Computed values

Within r2SCAN meta-GGA, the Th5Ge4Se(105) surface [No. 71] is found to have a γ_surf of 0.9 J m-2. Zn3BeS4 [No. 121] was studied in r2SCAN meta-GGA, where its εs equals 8.